Calculated properties

With hybrid DFT (HSE06), we obtain for rhombohedral barium fluorogermanate (BaGeF6) in R-3 a lowest optical phonon at the zone centre (negative if imaginary) of 64.07 cm⁻¹.